DFT results

Crystal & Space group & System & Theory & Remark & Result \\
\hline
SrSbF5 & Pbcm & - & r2SCAN+rVV10 & - & shear modulus 22 GPa; Young's modulus 58 GPa \\
monoclinic ordered Ga$_{0.125}$Al$_{0.875}$N & Cm, monoclinic & - & a calculation of effective masses (r2SCAN on HSE06's structure, without spin-orbit coupling) & - & distance from the electrons' edge to the other spin's 0.00 eV; electrons' distance to the next band at their edge 1.21 eV; holes' least distance to the next band, among the states near their edge 0.08 eV; hole mass in the lightest direction 0.44 mₑ; hole mass in the heaviest direction 3.47 mₑ; distance from the holes' edge to the other spin's 0.00 eV \\
orthorhombic DyCoCd(111) surface & Cmcm, orthorhombic & - & r2SCAN & - & work function 3.82 eV \\
monoclinic Sc$_4$N$_2$S$_3$ & C2/m, monoclinic & - & HSE06 & - & computed least direct gap 2.45 eV \\
tetragonal NdTiGe(001) surface & P4/nmm, tetragonal & - & r2SCAN & on (001), next to Nd & energy of H2's fragments side by side in r2SCAN -0.52 eV \\
Mg4CdTe5 & I-4 & gap: HSE06, wavelength: 589, thickness: 500 & r2SCAN with independent particles and HSE06's gap, at long wavelengths & - & long-wave refractive index by independent particles 2.34; long-wave birefringence by independent particles 0.000 \\
Zr2TiRh3 & Immm & (001) surface & PET-MAD, on structures that it relaxed and DFT didn't & on (001), next to Rh and Zr & barrier to splitting adsorbed CO by a learned potential, which relaxed the structures 1.18 eV; transition-state energy for splitting CO by a learned potential, which relaxed the structures -0.45 eV; energy of CO's fragments side by side by a learned potential, which relaxed the structures -1.78 eV \\
orthorhombic TcFe$_3$Al$_2$ & Cmmm, orthorhombic & - & r2SCAN & - & bulk modulus 153 GPa \\